Simulation summary

r²SCAN shifted to the HSE06 gap with spin–orbit coupling gives Ba1 Hf1 S6 U1 (P-31c) a calculated absorption onset energy minus bandgap of 0.17 eV, an absorption threshold for vertical transitions at α = 10 μm⁻¹ of 2.73 eV, a direct contribution to the absorption coefficient at 589 nm of 0.32 per μm and an ideal solar cell efficiency for a 0.5 μm thick absorber with direct absorption only of 17.8 %.
r²SCAN shifted to the HSE06 gap predicts that Bi2 I1 La1 O4 (P4/mmm) has a calculated absorption onset energy minus bandgap of 0.46 eV, an absorption threshold for vertical transitions at α = 10 μm⁻¹ of 3.44 eV, a direct contribution to the absorption coefficient at 589 nm of 0.00 per μm and an ideal solar cell efficiency for a 0.5 μm thick absorber with direct absorption only of 10.2 %.
r²SCAN+rVV10 shifted to the HSE06 gap gives PbHg2S2I2 (P4/mbm) a calculated absorption onset energy minus bandgap of 0.48 eV, an absorption threshold for vertical transitions at α = 10 μm⁻¹ of 3.08 eV, a direct contribution to the absorption coefficient at 589 nm of 0.00 per μm and an ideal solar cell efficiency for a 0.5 μm thick absorber with direct absorption only of 7.7 %.
r²SCAN shifted to the HSE06 gap predicts that Ag2ZrSe3 (P1) has a calculated absorption onset energy minus bandgap of 0.32 eV, an absorption threshold for vertical transitions at α = 10 μm⁻¹ of 1.98 eV, a direct contribution to the absorption coefficient at 589 nm of 15 per μm and an ideal solar cell efficiency for a 0.5 μm thick absorber with direct absorption only of 22.2 %.
r²SCAN+rVV10 shifted to the HSE06 gap predicts that As1 At1 Zn2 (I-42d) has a calculated absorption onset energy minus bandgap of 0.06 eV, an absorption threshold for vertical transitions at α = 10 μm⁻¹ of 2.99 eV, a direct contribution to the absorption coefficient at 589 nm of 3.9 per μm and an ideal solar cell efficiency for a 0.5 μm thick absorber with direct absorption only of 27.4 %.
r²SCAN shifted to the HSE06 gap predicts that Cu1 Ga1 S1 Se1 (I212121) has a calculated absorption onset energy minus bandgap of 0.09 eV, an absorption threshold for vertical transitions at α = 10 μm⁻¹ of 2.90 eV, a direct contribution to the absorption coefficient at 589 nm of 3.7 per μm and an ideal solar cell efficiency for a 0.5 μm thick absorber with direct absorption only of 25.1 %.
r²SCAN+rVV10 shifted to the HSE06 gap gives Ba1 Pb1 Se4 Sn2 (P2/m) a calculated absorption onset energy minus bandgap of 0.26 eV, an absorption threshold for vertical transitions at α = 10 μm⁻¹ of 1.71 eV, a direct contribution to the absorption coefficient at 589 nm of 29 per μm and an ideal solar cell efficiency for a 0.5 μm thick absorber with direct absorption only of 21.0 %.
r²SCAN+rVV10 shifted to the HSE06 gap gives RbCuScBr6 (P1) a calculated absorption onset energy minus bandgap of 0.07 eV, an absorption threshold for vertical transitions at α = 10 μm⁻¹ of 2.11 eV and an ideal solar cell efficiency for a 0.5 μm thick absorber with direct absorption only of 18.8 %.
r²SCAN shifted to the HSE06 gap predicts that CmPN2 (C2/c) has a calculated absorption onset energy minus bandgap of 0.75 eV, an absorption threshold for vertical transitions at α = 10 μm⁻¹ of 2.91 eV, a direct contribution to the absorption coefficient at 589 nm of 0.00 per μm and an ideal solar cell efficiency for a 0.5 μm thick absorber with direct absorption only of 7.0 %.
r²SCAN+U shifted to the HSE06 gap predicts that F5 O7 V4 (P1) has a calculated absorption onset energy minus bandgap of 0.05 eV, an absorption threshold for vertical transitions at α = 10 μm⁻¹ of 2.97 eV, a direct contribution to the absorption coefficient at 589 nm of 0.00 per μm and an ideal solar cell efficiency for a 0.5 μm thick absorber with direct absorption only of 12.6 %.
r²SCAN shifted to the HSE06 gap gives As1 Mg1 Na1 (P4/nmm) a calculated absorption onset energy minus bandgap of 0.05 eV, an absorption threshold for vertical transitions at α = 10 μm⁻¹ of 2.97 eV, a direct contribution to the absorption coefficient at 589 nm of 2.8 per μm and an ideal solar cell efficiency for a 0.5 μm thick absorber with direct absorption only of 25.1 %.
r²SCAN shifted to the HSE06 gap predicts that F6 Ir1 Rb1 (R-3m) has a calculated absorption onset energy minus bandgap of 0.52 eV, an absorption threshold for vertical transitions at α = 10 μm⁻¹ of 3.17 eV, a direct contribution to the absorption coefficient at 589 nm of 0.076 per μm and an ideal solar cell efficiency for a 0.5 μm thick absorber with direct absorption only of 3.4 %.
r²SCAN+U shifted to the HSE06 gap gives Cs2MnO4 (Cc) a calculated absorption onset energy minus bandgap of 0.05 eV, an absorption threshold for vertical transitions at α = 10 μm⁻¹ of 2.22 eV, a direct contribution to the absorption coefficient at 589 nm of 0.00 per μm and an ideal solar cell efficiency for a 0.5 μm thick absorber with direct absorption only of 7.9 %.
r²SCAN+U shifted to the HSE06 gap gives Mn2OF3 (Cmcm) a calculated absorption onset energy minus bandgap of 0.18 eV, an absorption threshold for vertical transitions at α = 10 μm⁻¹ of 2.00 eV, a direct contribution to the absorption coefficient at 589 nm of 34 per μm and an ideal solar cell efficiency for a 0.5 μm thick absorber with direct absorption only of 25.2 %.
r²SCAN shifted to the HSE06 gap gives F3 Rb2 (Cmc21) a calculated absorption onset energy minus bandgap of 0.01 eV, an absorption threshold for vertical transitions at α = 10 μm⁻¹ of 2.47 eV, a direct contribution to the absorption coefficient at 589 nm of 0.00 per μm and an ideal solar cell efficiency for a 0.5 μm thick absorber with direct absorption only of 11.0 %.
r²SCAN+U shifted to the HSE06 gap predicts that K2Mn2CrO6 (C2) has a calculated absorption onset energy minus bandgap of 0.52 eV, an absorption threshold for vertical transitions at α = 10 μm⁻¹ of 3.46 eV, a direct contribution to the absorption coefficient at 589 nm of 0.00 per μm and an ideal solar cell efficiency for a 0.5 μm thick absorber with direct absorption only of 2.7 %.
r²SCAN shifted to the HSE06 gap predicts that Fe2VS4 (Cm) has a calculated absorption onset energy minus bandgap of 0.01 eV, an absorption threshold for vertical transitions at α = 10 μm⁻¹ of 1.25 eV, a direct contribution to the absorption coefficient at 589 nm of 49 per μm and an ideal solar cell efficiency for a 0.5 μm thick absorber with direct absorption only of 31.1 %.
r²SCAN+rVV10 shifted to the HSE06 gap gives Ba1 Bi1 Tl1 (P3m1) a calculated absorption onset energy minus bandgap of 0.24 eV, an absorption threshold for vertical transitions at α = 10 μm⁻¹ of 1.05 eV, a direct contribution to the absorption coefficient at 589 nm of 46 per μm and an ideal solar cell efficiency for a 0.5 μm thick absorber with direct absorption only of 21.8 %.
r²SCAN+U shifted to the HSE06 gap predicts that Ba2 Mo1 Np1 O6 (C2/m) has a calculated absorption onset energy minus bandgap of 0.40 eV, an absorption threshold for vertical transitions at α = 10 μm⁻¹ of 2.32 eV, a direct contribution to the absorption coefficient at 589 nm of 2.1 per μm and an ideal solar cell efficiency for a 0.5 μm thick absorber with direct absorption only of 18.8 %.
r²SCAN shifted to the HSE06 gap gives LaInIrO6 (P-31c) a calculated absorption onset energy minus bandgap of 0.19 eV, an absorption threshold for vertical transitions at α = 10 μm⁻¹ of 2.19 eV, a direct contribution to the absorption coefficient at 589 nm of 3.8 per μm and an ideal solar cell efficiency for a 0.5 μm thick absorber with direct absorption only of 19.8 %.
r²SCAN shifted to the HSE06 gap gives Ge1 O5 Pu1 Tl1 (P-1) a calculated absorption onset energy minus bandgap of 0.25 eV, an absorption threshold for vertical transitions at α = 10 μm⁻¹ of 2.60 eV, a direct contribution to the absorption coefficient at 589 nm of 2.1 per μm and an ideal solar cell efficiency for a 0.5 μm thick absorber with direct absorption only of 18.8 %.
r²SCAN+U shifted to the HSE06 gap gives Ir1 Ni1 O6 Sr2 (P1) a calculated absorption onset energy minus bandgap of 0.04 eV, an absorption threshold for vertical transitions at α = 10 μm⁻¹ of 2.39 eV, a direct contribution to the absorption coefficient at 589 nm of 3.1 per μm and an ideal solar cell efficiency for a 0.5 μm thick absorber with direct absorption only of 21.9 %.
r²SCAN+rVV10 shifted to the HSE06 gap predicts that KHfS3 (C2/c) has a calculated absorption onset energy minus bandgap of 0.13 eV, an absorption threshold for vertical transitions at α = 10 μm⁻¹ of 3.32 eV, a direct contribution to the absorption coefficient at 589 nm of 0.00 per μm and an ideal solar cell efficiency for a 0.5 μm thick absorber with direct absorption only of 6.9 %.
r²SCAN+rVV10 shifted to the HSE06 gap predicts that Ag2ScInSe4 (I-4) has a calculated absorption onset energy minus bandgap of 0.11 eV, an absorption threshold for vertical transitions at α = 10 μm⁻¹ of 2.83 eV, a direct contribution to the absorption coefficient at 589 nm of 0.00 per μm and an ideal solar cell efficiency for a 0.5 μm thick absorber with direct absorption only of 15.8 %.